{"compound": "ScCuS2", "space_group": "P3m1, #156", "method": "DFT-PBEsol", "frequency of the lowest Γ-point optical mode (negative values denote imaginary frequencies) [cm^-1]": 108.7, "mean κ_lat (T = 300 K) [W m⁻¹ K⁻¹]": 5.292, "κL (⊥ c, 300 K) [W m⁻¹ K⁻¹]": 5.834, "κL,c(300 K) [W m⁻¹ K⁻¹]": 4.209, "mean phonon thermal conductivity κph at 300 K, excluding phonon-isotope scattering [W m⁻¹ K⁻¹]": 5.316}